DFT results

A neutral H interstitial in Ir2NiCu2Al3 (Cmm2) (32-atom cell, from the pure elements) was studied in SevenNet-l3i5 (machine-learned potential), where its formation energy equals 0.3 eV.